Computed values

At the the RPA on formation and cohesion (on PBEsol's orbitals) level, InRbSn (space group P4/nmm, #129) shows a RPA cohesive energy of 2.33 eV atom⁻¹.
According to the RPA on formation and cohesion (on PBEsol's orbitals), Li<sub>3</sub>Sn (space group Fm-3m, #225) has a RPA cohesive energy of 2.28 eV atom⁻¹.
At the the RPA on formation and cohesion (on PBEsol's orbitals) level, B<sub>2</sub>Li<sub>5</sub>N<sub>4</sub>Na (space group P2<sub>1</sub>, #4) shows a RPA cohesive energy of 4.05 eV atom⁻¹ and a formation energy E<sub>f</sub> at the RPA level of -0.84 eV atom⁻¹.
According to the RPA on formation and cohesion (on PBEsol's orbitals), BIn<sub>2</sub>Pd<sub>6</sub> (space group Fm-3m, #225) has a RPA cohesive energy of 4.04 eV atom⁻¹.
According to the RPA on formation and cohesion (on PBEsol's orbitals), In<sub>4</sub>PdSr (space group Cmcm, #63) has a RPA cohesive energy of 2.91 eV atom⁻¹.
According to the RPA on formation and cohesion (on PBEsol's orbitals), LiMoO<sub>4</sub>Rb (space group Cc, #9) has a RPA cohesive energy of 4.80 eV atom⁻¹ and a formation energy E<sub>f</sub> at the RPA level of -2.19 eV atom⁻¹.
According to the RPA on formation and cohesion (on PBEsol's orbitals), Li2ZnSn (space group Fm-3m) has a RPA cohesive energy of 2.05 eV atom⁻¹.
According to the RPA on formation and cohesion (on PBEsol's orbitals), Ba<sub>3</sub>O<sub>5</sub>Ti (space group I4/mcm, #140) has a RPA cohesive energy of 5.53 eV atom⁻¹.